{"compound": "reaction Ni(Me-amd)2* → Ni(Me-amd)* + Me-amd* on Ni/Si-terminated NiSi(111) precovered with 2.6 H per nm²", "system": "1.54 nm² cell, Me-amd: N,N'-dimethylacetamidinate", "method": "rev-vdW-DF2", "remark": "the saddle has no imaginary mode on a rigid slab", "length of the breaking Ni-N bond in the transition state [Å]": 2.20, "transition-state net Bader charge of the adsorbate [e]": -1.54, "ΔZPE‡ (forward) [eV]": -0.02}